Computed values

Calculations on neutral Vac_S in Ag₂ZnSiS₄ (space group Pc) (under S-rich growth conditions, 2a site at x = 0.41, y = 0.32, z = 0.27) with r2SCAN yield a ΔEf of 2.52 eV.

Calculations on neutral Vac_As in GaAl₂As₃ (space group Cc) (under As-rich growth conditions, 4a site at x = 0.37, y = 0.42, z = 0.12) with r2SCAN yield a ΔEf of 4.20 eV.

Calculations on neutral Vac_Al in Co₃GaAl₂ (space group P4/mmm) (Al-rich growth conditions) with r2SCAN (remark: ends as Co on Al's site beside a vacancy of Co) yield a ΔEf of 2.96 eV.

With r2SCAN, we obtain for neutral Vac_O in Gd₆WO₁₂ (space group R-3) (Wyckoff site 18f, x = 0.04, y = 0.18, z = 0.89, O-rich chemical potential) a ΔEf of 6.03 eV.

With r2SCAN, we obtain for neutral Vac_Co in Co₈PdS₈ (space group Fm-3m) (Co-rich growth conditions) a ΔEf of 0.73 eV.

With r2SCAN, we obtain for neutral Vac_Nb in Nb₃Sb (space group Pm-3n) (Nb-rich growth conditions) a ΔEf of 2.54 eV.

With r2SCAN+rVV10, we obtain for neutral Vac_Ag in BaAgSb (space group P6₃/mmc) (Ag-rich growth conditions) a ΔEf of 0.22 eV.

Calculations on neutral Vac_S in Zn₄SeS₃ (space group P-43m) (S-rich growth conditions) with r2SCAN yield a ΔEf of 4.08 eV.